formula & symmetry & method & result \\
\hline
Pd$_{2}$CuAu & R$\bar{3}$m, no. 166 & r²SCAN & interband ε$_{2}$ at 3 eV 9.5; interband ε$_{2}$ at 5 eV 5.4 \\
Mg2AgSn & P4/mmm & r²SCAN & interband ε$_{2}$ at 0.5 eV 5.9; interband ε$_{2}$ at 0.75 eV 8.4; interband ε$_{2}$ at 1 eV 27; interband ε$_{2}$ at 1.25 eV 20; interband ε$_{2}$ at 1.5 eV 21; interband ε$_{2}$ at 2 eV 25 \\
Pd3Si & C2/m & r²SCAN & interband ε$_{2}$ at 3 eV 12; interband ε$_{2}$ at 5 eV 6.8 \\
MnRhIrGa & F$\bar{4}$3m, no. 216 & r²SCAN & interband ε$_{2}$ at 3 eV 16; interband ε$_{2}$ at 5 eV 8.6 \\
Sr2RhCu & Amm2 & r²SCAN & interband ε$_{2}$ at 0.5 eV 52; interband ε$_{2}$ at 0.75 eV 33; interband ε$_{2}$ at 1 eV 23; interband ε$_{2}$ at 1.25 eV 17; interband ε$_{2}$ at 1.5 eV 16; interband ε$_{2}$ at 2 eV 13 \\
ScZr2Ir3 & P-3m1 & r²SCAN & interband ε$_{2}$ at 3 eV 12; interband ε$_{2}$ at 5 eV 14 \\
Mg3RhPt2 & P-3m1 & r²SCAN & interband ε$_{2}$ at 0.5 eV 26; interband ε$_{2}$ at 0.75 eV 35; interband ε$_{2}$ at 1 eV 42; interband ε$_{2}$ at 1.25 eV 36; interband ε$_{2}$ at 1.5 eV 28; interband ε$_{2}$ at 2 eV 18 \\
La$_{3}$Y$_{2}$NbN$_{6}$ & C2/m, no. 12 & r²SCAN & interband ε$_{2}$ at 0.5 eV 24; interband ε$_{2}$ at 0.75 eV 8.4; interband ε$_{2}$ at 1 eV 4.1; interband ε$_{2}$ at 1.25 eV 2.6; interband ε$_{2}$ at 1.5 eV 1.7; interband ε$_{2}$ at 2 eV 1.6 \\